v2-sregTM predicts that a CsPO2H2(001) slab [Pnma] (11.9 Å film) has a VBM depth below vacuum of 5.6 eV.
r²SCAN gives a RbCrSe2(11-20) slab [R-3m] (7.6 Å film) a VBM depth below vacuum of 3.6 eV.
r²SCAN gives a LiC2HO2(010) slab [P-1] (9.4 Å film) a VBM depth below vacuum of 6.6 eV.
HSE06 predicts that the (100) surface of MnBiS2Br [C2/m] (12.5 Å film) (remark: not the ground state) has a VBM depth below vacuum of 5.1 eV.
HSE06 predicts that a Pb2SSe(010) slab [Fmmm] (15.0 Å film) has a VBM depth below vacuum of 4.7 eV.
PBEsol predicts that a 2D form of Mo2Te2SeS (remark: doubtful) has a VBM depth below vacuum of 5.1 eV.
HISS gives a HgZn2SSe2(010) slab [Imm2] (4.0 Å film) a VBM depth below vacuum of 6.2 eV.
r²SCAN predicts that an orthorhombic barium vanadium sulfide(110) slab (5.7 Å film) (remark: doubtful: this method may have relaxed the cell to another structure than the given one) has a VBM depth below vacuum of 3.9 eV.
vdW-DF-cx gives an ilmenite-type magnesium metagermanate(10-11) slab (4.1 Å film) a VBM depth below vacuum of 5.4 eV.
LDA predicts that a Ga3Al2P4Sb(11-20) slab [R3m] (7.9 Å film) has a VBM depth below vacuum of 5.3 eV.
PBEsol gives the (100) surface of Cs2PbF2Cl2 [I4/mmm] (4.9 Å film) a VBM depth below vacuum of 5.6 eV.
HSE06 gives the (010) surface of Tl4InI5 [Immm] (3.4 Å film) a VBM depth below vacuum of 5.6 eV.